Computed values

| Compound | Symmetry | System | Functional | Remark | Result |
|---|---|---|---|---|---|
| 4Hb-TaS2 | P6_3/mmc, no. 194 | under biaxial strain of -0.75% in the (11-20) plane | rVV10 | - | lowest optical phonon at the zone centre (negative if imaginary) 20.13 cm⁻¹ |
| KIBr2 | R-3m, no. 166 | - | SevenNet-l3i5 (machine-learned potential) | - | lowest optical phonon at the zone centre (negative if imaginary) 45.71 cm⁻¹ |
| Hf2AlC MAX phase | P6_3/mmc, no. 194 | - | HSE03 | - | lowest optical phonon at the zone centre (negative if imaginary) 54.33 cm⁻¹ |
| PbGe3Si2N8 | R3m, no. 160 | - | GGA-PBEsol | - | lowest optical phonon at the zone centre (negative if imaginary) 137.2 cm⁻¹; mean electronic relative permittivity 7.388; mean lattice thermal conductivity at 300 K 13.59 W/(m K); lattice thermal conductivity across the c axis at 300 K 13.53 W/(m K); lattice thermal conductivity along the c axis at 300 K 13.71 W/(m K); mean lattice thermal conductivity at 300 K with a single isotope of each element 13.86 W/(m K) |
| Ba3Ti2S6 | I4/mmm, no. 139 | under biaxial strain of +1% in the (001) plane | r2SCAN meta-GGA | doubtful: the k-mesh, or the interpolation on it, may be too coarse | lowest optical phonon at the zone centre (negative if imaginary) -124.3 cm⁻¹ |
| Hg8S3Se5 | R3m, no. 160 | - | r2SCAN meta-GGA | - | lowest optical phonon at the zone centre (negative if imaginary) 12.21 cm⁻¹ |
| TiGe3 | I4/mmm | - | PET-OMAD-S (machine-learned potential) | - | lowest optical phonon at the zone centre (negative if imaginary) 47.65 cm⁻¹ |
| RbGeH2 | C2, no. 5 | - | r2SCAN meta-GGA | - | lowest optical phonon at the zone centre (negative if imaginary) 54.09 cm⁻¹; mean electronic relative permittivity 3.277; long-wavelength refractive index (mean over directions) 1.810 |
| NaInI4 | I-4, no. 82 | - | r2SCAN meta-GGA | - | lowest optical phonon at the zone centre (negative if imaginary) 20.49 cm⁻¹; mean electronic relative permittivity 3.103; long-wavelength refractive index (mean over directions) 1.762; birefringence (extraordinary less ordinary index) 0.010 |
| HfZrSi | Ima2 | - | PET-OMat-S (machine-learned potential) | - | lowest optical phonon at the zone centre (negative if imaginary) 103.7 cm⁻¹ |
| Sc2Co | I4/mcm, no. 140 | - | HSE06 hybrid DFT | - | lowest optical phonon at the zone centre (negative if imaginary) 124.1 cm⁻¹ |
| Cd4S2SeTe | R3m, no. 160 | +1.5% axial strain along [1-100] at fixed cross-section | Stillinger-Weber (force field) | - | lowest optical phonon at the zone centre (negative if imaginary) 47.03 cm⁻¹ |
| CaNiMnGe2 | I-4m2, no. 119 | - | HSE06 hybrid DFT | - | lowest optical phonon at the zone centre (negative if imaginary) 88.62 cm⁻¹ |
| B1 CaO | - | under biaxial strain of -1% in the (110) plane | BLYP+D3 | - | lowest optical phonon at the zone centre (negative if imaginary) 286.0 cm⁻¹ |
| Pt3Au2 | P-3m1, no. 164 | - | EAM (force field) | - | lowest optical phonon at the zone centre (negative if imaginary) 28.03 cm⁻¹ |
| CoRh2Au | I-4m2, no. 119 | - | SevenNet-l3i5 (machine-learned potential) | - | lowest optical phonon at the zone centre (negative if imaginary) 68.58 cm⁻¹ |